Crystal & System & Theory & Remark & Result \\
\hline
an extra N atom in amorphous Ru72B28 & mean over cells & r²SCAN & not checked against measurements; an unconverged hop may be higher; a learned potential made the glass & zero-point correction to the activation energy of permeation from N$_2$ gas 0.00 eV \\
additional Cl atom in a-Mo$_2$C & ensemble average over cells & r²SCAN & not checked against measurements; an unconverged hop may be higher; a learned potential made the glass & zero-point correction to the activation energy of permeation from Cl$_2$ gas 0.03 eV \\